formula; system; method; result
second transition state in the aqueous cleavage of the Si-Si bond of Si(AsH2)(SiH3)(OH)-SiH3 (a cluster model of silicon with arsenic) by HF; "3 further explicit waters, etchant at 1 mol/L, associative path; at this point: Si-Si breaks and 2 H transfers"; ωB97M-V/SMD//B3LYP-D4; "Si-Si Wiberg bond order (bond to the leaving group) 0.14; intrinsic atomic orbital charge on the central Si 1.15 e; intrinsic atomic orbital charge on the leaving Si -0.25 e"
intermediate in the aqueous oxidation of the Si-Si bond of SiHF-Si on an edge of a ten-atom cage cut from silicon and capped with H, as on a (100) face (a cluster model of silicon) by HO2⁻; "3 further explicit waters, etchant at 1 mol/L, multistep oxidation; at this point: adduct"; ωB97M-V/SMD//B3LYP-D4; "Si-Si Wiberg bond order (bond to the leaving group) 0.93; intrinsic atomic orbital charge on the central Si 0.79 e; intrinsic atomic orbital charge on the leaving Si 0.01 e; Si-O Wiberg bond order (new bond) 0.47"
first transition state in the aqueous cleavage of the Si-Si bond of SiH2-SiH2 in the ring SiH2(SiH2)3 (a cluster model of amorphous silicon) by HF; "3 further explicit waters, etchant at 1 mol/L, associative path; at this point: Si-F forms and 2 H transfers"; ωB97M-V/SMD//B3LYP-D4; "Si-Si Wiberg bond order (bond to the leaving group) 0.78; intrinsic atomic orbital charge on the central Si 0.52 e; intrinsic atomic orbital charge on the leaving Si 0.03 e; Si-F Wiberg bond order (forming bond) 0.29"
first intermediate in the aqueous cleavage of the Si-Si bond of Si(SiH3)(OH)2-SiH3 (a cluster model of silicon) by F⁻ with NH4⁺; "3 further explicit waters, etchant at 1 mol/L, its parts already together, associative path; at this point: adduct"; ωB97M-V/SMD//B3LYP-D4; "Si-Si Wiberg bond order (bond to the leaving group) 0.90; intrinsic atomic orbital charge on the central Si 1.14 e; intrinsic atomic orbital charge on the leaving Si 0.29 e; Si-F Wiberg bond order (new bond) 0.40"
second transition state in the aqueous cleavage of the Si-Si bond of Si(OSiH3)(SiH3)(OH)-SiH3 (a cluster model of silicon with oxygen) by HF2⁻; "3 further explicit waters, etchant at 1 mol/L, associative path; at this point: Si-Si breaks"; ωB97M-V/SMD//B3LYP-D4; "Si-Si Wiberg bond order (bond to the leaving group) 0.17; intrinsic atomic orbital charge on the central Si 1.50 e; intrinsic atomic orbital charge on the leaving Si -0.27 e"
the first transition state in the aqueous cleavage of the Si-Si bond of Si(OH)3-SiH3 (a cluster model of silicon) by water (helped by NH3); "3 further explicit waters, etchant at 1 mol/L, associative path; at this point: Si-O forms"; ωB97M-V/SMD//B3LYP-D4; "Si-Si Wiberg bond order (bond to the leaving group) 0.89; intrinsic atomic orbital charge on the central Si 1.52 e; intrinsic atomic orbital charge on the leaving Si 0.29 e; Si-O Wiberg bond order (forming bond) 0.20"
the first intermediate in the aqueous cleavage of the Si-Si bond of Si(SiH3)F2-SiH3 (a cluster model of silicon) by OH⁻; "3 further explicit waters, etchant at 1 mol/L, associative path; at this point: adduct"; ωB97M-V/SMD//B3LYP-D4; "Si-Si Wiberg bond order (bond to the leaving group) 0.91; intrinsic atomic orbital charge on the central Si 1.18 e; intrinsic atomic orbital charge on the leaving Si 0.28 e; Si-O Wiberg bond order (new bond) 0.68"
first transition state in the aqueous cleavage of the Si-Si bond of SiH(OH)2-SiH3 (a cluster model of silicon) by water; "3 further explicit waters, in pure water, direct path with no adduct; at this point: Si-O forms, Si-Si breaks and H transfer"; ωB97M-V/SMD//B3LYP-D4; "Si-Si Wiberg bond order (bond to the leaving group) 0.31; intrinsic atomic orbital charge on the central Si 1.57 e; intrinsic atomic orbital charge on the leaving Si -0.23 e; Si-O Wiberg bond order (forming bond) 0.64"